SnTiCa2Si2O10 (space group P-1) | DFT-r2SCAN | occupation n_3p per Si atom 0.9 | Si 3p-band center vs. VBM (occupied states) -3.89 eV | occupation n_2p per O atom 5.1 | O 2p-band center vs. VBM (occupied states) -2.17 eV
Co(OH)2 (space group C2/m) | GW (G0W0@r2SCAN) | calculated minimum direct energy gap 3.89 eV | calculated fundamental gap including spin–orbit effects 3.89 eV | Z(VBM) 0.68 | Z(CBM) 0.83